Simulation summary

Compound	Case	Method	Average DOS within approximately ±0.2 eV of the Fermi level [states/eV per atom]
tantalum disulfide	2D slab, bilayer, 180° twist, S on top of Ta	rSCAN	0.726
HfSTe	2D slab, bilayer, 180° twist, S on top of Hf	DFT (LDA)	0.247
titanium diselenide	2D slab, 2L, θ = 180°, Se atop Se	SCAN	0.224
niobium disulfide	2D slab	r2SCAN+rVV10	0.877